bare TiN(100) surface, surface Ti atom (bonded to 5 N, and to C of the adsorbate; level with the adsorbate-free surface's top heavy atom; one of 2 alike) beside intact adsorbed hexafluorobutadiene, adsorbate coverage of 0.86 per nm² by RPBE ΔSCF on r2SCAN+rVV10 geometries (remark: its lab check passed, but had no case like this; partly dissociated, with a bond stretched by over 18%; at best metastable, as a reacted form is lower) => Ti 2p3/2 CLS relative to the substrate component 0.13 eV
pristine C54 TiSi2(001), surface Ti atom (bonded to 7 Si, and to Cl of the adsorbate; level with the adsorbate-free surface's top heavy atom) beside adsorbed atomic Cl, adsorbate coverage of 0.64 per nm² by PBEsol ΔSCF on r2SCAN+rVV10 geometries (remark: its lab check passed, but had no case like this; the thin slab distorts; the surface is metastable, as it has a lower form; includes a rearrangement of the slab; a bond of the surface opens) => Ti 2p3/2 CLS relative to the substrate component 0.56 eV
hydroxylated anatase TiO2(001), with 4.7 terminal OH per nm², Ti atom (in C4H13N2OTi; bonded to 2 N and O, and to 2 O of the surface) of the adsorbed product of the step O-Ti(NMe2)3* + H2O → O-Ti(NMe2)2(OH)* + HNMe2 (earlier: Ti(NMe2)4 binds at O-H and loses NMe2 as HNMe2), coverage 0.78 per nm² by PBEsol ΔSCF on r2SCAN+rVV10 geometries (remark: not checked against measurements; the real surface's full reconstruction is left out; the product may have lower forms; less sure for a transition metal in a compound) => core-level Ti 2p3/2 binding-energy shift (relative to Ti bonded to 4 N in gaseous Ti(NMe2)4) 1.14 eV
hydroxylated α-Al2O3(0001) slab carrying 15.3 bridging OH groups per square nanometer of surface, Ti atom (in Cl2Ti; bonded to 2 Cl, and to 3 O of the surface) of the adsorbed product of the step O-H* + O-TiCl3* → (O)2TiCl2* + HCl (earlier: TiCl4 binds at O-H and loses Cl as HCl), adsorbate coverage of 0.73 per nm² by HSE06 ΔSCF on r2SCAN+rVV10 geometries (remark: not checked against measurements; the product may have lower forms; less sure, as electrons probably drifted into a level that the hole pulls down; less sure for a transition metal in a compound) => Ti 2p3/2 BE shift from Ti with 4 bonded Cl neighbors in TiCl4 vapor -3.30 eV
bare TiC(100) surface, surface Ti atom (bonded to 5 C; 0.1 Å below the surface's top heavy atom; one of 13 alike) by r2SCAN ΔSCF on r2SCAN+rVV10 geometries (remark: its lab check passed, but had no case like this) => Ti 2p3/2 CLS relative to the substrate component -0.18 eV, initial-state Ti 2p3/2 chemical shift referenced to the substrate signal -0.03 eV, final-state term of ΔEB(Ti 2p3/2) relative to the substrate peak -0.15 eV
bare Ir(111), Ti atom (in Cl2Ti; bonded to 2 Cl, and to 4 Ir of the surface) of the adsorbed product of the step TiCl3* → TiCl2* + Cl* (earlier: TiCl4 dissociates at its bond to Cl), coverage 0.98 per nm² by PBEsol ΔSCF on r2SCAN+rVV10 geometries (remark: not checked against measurements; the product may have lower forms; less sure for a transition metal in a compound) => XPS chemical shift of Ti 2p3/2 vs. Ti bonded to 4 Cl in TiCl4(g) (adsorbate-free surface work function added) -4.25 eV
gaseous tetrakis(tert-butoxo)titanium (Ti(OtBu)4), Ti atom (bonded to 4 O), one molecule in free space by HSE06 ΔSCF on r2SCAN+rVV10 geometries (remark: less sure for a transition metal in a compound) => Ti 2p3/2 BE shift from Ti with 4 bonded Cl neighbors in TiCl4 vapor -2.63 eV